First-principles data

crystal, case, theory, remark, result
freestanding (112)-oriented tetragonal Hf0.5Zr0.5O2 (P42/nmc) thin film with a thickness of 8 cation layers, "-1.5% equibiaxial strain, adsorbate-free, plane-by-plane Hf/Zr alternation, hkl relative to a 3.6 × 3.6 × 5.2 Å cell", HSE06 on r2SCAN+rVV10 geometries, this method missed its lab check; the k-mesh can miss a band edge, depth of the bulk valence band maximum below the higher of the two surface vacuum levels 7.94 eV; bulk-referenced ionization potential on the side with the lower vacuum level 7.89 eV
isolated slab with 8 metal-atom layers built from bulk ferroelectric Pca21 ZrO2 in the (011) orientation, "polarization along c, HF adsorbed on both sides, 1 per side per 38 Å² surface cell", one-shot HSE06 on r2SCAN+rVV10 orbitals and geometries, this method missed its lab check; it may have no barrier to the lower form; sensitive to the arrangement of H; only metastable; the k-mesh can miss a band edge, E_vac − E_VBM(bulk) at the positive polar surface 7.77 eV; ionisation energy from the bulk band edge (polarisation's negative face) 9.57 eV
unsupported (101) nanosheet comprising 8 cationic layers of m-HfO2 (P21/c), unpassivated, HSE06 on r2SCAN+rVV10 geometries, not checked against measurements; the k-mesh can miss a band edge, ionisation energy (mean of both faces) 7.08 eV; electron affinity E_vac − EC (avg. of both sides) 1.58 eV; calculated Eg (counting any surface states) 5.50 eV